DFT results

Task: estimate the HSE06 hybrid DFT result for K2TmCO7P in P2_1/m (remark: 4f levels left out).
Answer: calculated bandgap energy 6.29 eV

Q: What does r2SCAN+rVV10 give for GaSeCl in Pnnm?
A: The volume is 25.0 Å³/atom.

Q: What does r2SCAN meta-GGA give for Sc8Ge3PS4 in R-3m?
A: The real part of the relative permittivity at 633 nm is 5.5 and the imaginary relative permittivity (2nk) at 633 nm is 14.

Task: estimate the r2SCAN+rVV10 shifted to the HSE06 gap result for C10H6F4I2N2S in P-1.
Answer: refractive index at 589 nm for light polarized at 24° to b 1.75, refractive index at 589 nm at 43° to the c axis 1.93 and 589 nm refractive index along an indicatrix axis inclined at 37° to a 2.16

Task: estimate the r2SCAN+U result for CeAl2PuO6 in C2.
Answer: N_v at room temperature 1.2e+20 per cm³, energy offset ΔE to the next same-spin valence band 0.24 eV and E_VBM − E_VBM(opposite spin) 2.77 eV

Task: estimate the r2SCAN meta-GGA result for the 193Ir Mössbauer spectrum of CaZr2Ir2 in I4/mmm.
Answer: Ir isomer shift δ (vs. Ir metal) 2.74 mm/s

Task: estimate the r2SCAN+rVV10 result for C10H6F3N in P2_12_12_1.
Answer: ΔE_f -0.34 eV per atom

Q: What does r2SCAN meta-GGA give for LaCu2CmO4 in P-3m1?
A: The size of the spin moment μ_S per curium atom with spin-orbit interaction included is 6.26 μ_B.

Task: estimate the r2SCAN meta-GGA result for GaSc5Te4 in I4/m.
Answer: NN Sc–Ga separation 2.67 angstrom and NN Sc–Te separation 2.92 angstrom

Q: What does r2SCAN meta-GGA give for TiMoSn4 in I4/mcm?
A: The average interband dielectric loss factor ε″ over the 800–2500 nm band is 37.

Q: What does r2SCAN meta-GGA give for Ru5NiSc6 in Immm?
A: The unscreened Drude plasma frequency ħω_p is 5.95 eV, the minimum unscreened ħω_p over polarizations is 5.58 eV, the energy of the lowest-lying plasmon is 11.12 eV, the percentage of solar radiation absorbed by an opaque slab is 42 %, the T_vis of a 10 nm film is 35 % and the bandwidth of hyperbolic dispersion is 0.00 eV.

Q: What does r2SCAN meta-GGA give for Al4NiSc2Si2 in I4/mmm?
A: The rigidity modulus is 68.8 GPa, the Young's modulus E is 171 GPa, the negative ratio of transverse to axial strain is 0.24, the mass density is 3.51 g/cm3, the bulk modulus is 109 GPa and the universal anisotropy index (5G_V/G_R + K_V/K_R − 6) is 0.05.